HSE06 hybrid DFT predicts that an O atom (bonded to 2 Hf at 2.02 to 2.11 Å and 1 Zr at 2.12 Å; 0.6 Å into the amorphous Hf0.5Zr0.5O2 from the SiO2/Hf0.5Zr0.5O2 interface nearest the channel's upper face) in a stack of Hf0.5Zr0.5O2/SiO2 on Si(001) (remark: one small model of the interface) has an intrinsic-atomic-orbital (IAO) charge of O (ground state) of -0.75 e.
HSE06 hybrid DFT predicts that an O atom (bonded to 1 Si at 1.62 Å and 2 Hf at 2.18 to 2.21 Å; 0.6 Å into the amorphous SiO2 from the interface) in a stack of HfO2 on SiO2 (both amorphous) (remark: one small model of the interface) has an intrinsic-atomic-orbital (IAO) charge of O (ground state) of -0.85 e.
HSE06 hybrid DFT predicts that an O atom (bonded to 3 Al at 1.72 to 1.83 Å; 4.7 Å into the amorphous Al2O3 from the interface) in a stack of Al2O3 on SiO2 (both amorphous) (remark: one small model of the interface) has an intrinsic-atomic-orbital (IAO) charge of O (ground state) of -0.91 e.
HSE06 hybrid DFT gives an O atom (bonded to 2 Si at 1.64 to 1.65 Å with an angle of 141°; 0.1 Å into the Si from the interface) in a stack of HfSiO4/Si(001) stack (remark: one small model of the interface) an intrinsic-atomic-orbital (IAO) charge of O (ground state) of -0.90 e.